Calculated properties

- orthorhombic Pb2TiSnO6 (space group Pmm2), (001)-plane biaxial strain: +0.75%: LDA electron effective mass 0.66 m0
- trigonal Na3Li3As2 (space group P3m1): PBE electron effective mass 0.10 m0